Calculations on Si_C near the 4H-SiC(11-20)/SiO2 interface (distance to interface 1: 0.5 Å, within 4H-SiC, site coordination: 4 Si) with HSE06 (remark: one site in one model; includes a wider rearrangement of the stack; involves a charge that breaks a bond of the interface's own; this method missed its lab check) yield a U_eff = E(q+1) + E(q−1) − 2E(q) at q = +1 of -0.06 eV, a U_eff = E(q+1) + E(q−1) − 2E(q) at q = 0 of 2.21 eV and a U_eff = E(q+1) + E(q−1) − 2E(q) at q = -1 of -0.19 eV. Calculations on S on O's site near the interface of amorphous HfO2 on monolayer WS2 (6.0 Å into the amorphous HfO2 from interface 1, at a site bonded to 3 Hf) with TASK (remark: one site in one model; the same calculation in HSE06 missed its lab check) yield a U_eff = E(q+1) + E(q−1) − 2E(q) at q = +1 of -1.32 eV. With r2SCAN, we obtain for oxygen interstitial near the heterointerface of an amorphous HfO2 film on amorphous In3GaZn2O8 (0.3 Å deep in amorphous In3GaZn2O8 measured from interface 2, 0 state with 1 Hf, 1 In and 1 O neighbours, -2 state with 2 Hf and 1 In neighbours) (remark: one site in one model; not converged with the cell's size; its depth differs with its charge; the same calculation in HSE06 missed its lab check) a U_eff = E(q+1) + E(q−1) − 2E(q) at q = -1 of -1.12 eV.